Calculated properties

formula	symmetry	method	remark	mixing enthalpy with respect to P1 Fe<sub>2</sub>Si<sub>8</sub>As<sub>3</sub>P<sub>5</sub> and P1 Fe<sub>2</sub>Ge<sub>8</sub>As<sub>3</sub>P<sub>5</sub> [meV/atom]
Fe2SiGe7As3P5	P1	HSE06 hybrid DFT	doubtful: it includes the strain energy of another functional's geometry	7.312